DFT results

Formula & Case & Theory & Remark & in vacuo electronic energy contribution to the free energy of activation at 25 °C [kJ mol⁻¹] & Continuum solvation contribution to the Gibbs energy of activation at 25 °C [kJ mol⁻¹] & ΔZPE‡ at 25 °C [kJ mol⁻¹] & Thermal enthalpy correction to ΔG‡ (excluding ZPE) at 25 °C [kJ mol⁻¹] & Activation entropy term −TΔS‡ at 25 °C [kJ mol⁻¹] \\
\hline
Sn–O bond cleavage in Sn(OH)3-OSn(OH)3 (a cluster model of SnO2) by HF2⁻ in aqueous solution & extra explicit waters: 3, etchant: 1 M, path: new group binds to the metal first & ωB97M-V/SMD//B3LYP-D4 & this method missed its lab check; the metal has fewer neighbors than in many solids, so may react far more easily than its film; the metal may hold too few waters; ωB97M-V's barriers on metals are below measured ones; forms with a further bridge, which can be much lower, were left out & 74.4 & -23.3 & -5.2 & 1.2 & -3.2 \\
aqueous cleavage of the Si-N bond of Si(OPO(OH)2)(OH)2-NHSiH3 (a cluster model of nitride in phosphoric acid) by HF2⁻ & associative attack at 1 molar etchant, with 3 more water molecules included explicitly & ωB97M-V/SMD//B3LYP-D4 & this method missed its lab check; ωB97M-V's Si-N barriers are far below those from measured etch rates & 77.9 & -47.2 & -4.6 & -4.7 & 10.3 \\